Computed values

We ran r²SCAN on the 8 O atoms (those within 4 Å of the defect) at an O vacancy holding one H (charge +1; as H on metal; the missing O was bonded to 2 Ga and 1 Zn; nearest metals Ga at 1.8 Å, Zn at 2.0 Å, Ga at 2.7 Å, Zn at 3.1 Å and Zn at 3.6 Å) in low-density non-crystalline InGaZnO4 (mass density 5.24 g/cm³) (remark: not checked against measurements; a learned potential made the glass; without the cell's charged background, about 0.2 eV higher per unit of positive charge) and found that its average O 1s XPS binding-energy shift (initial-state approximation, referenced to the same atoms without the defect) is 0.14 eV.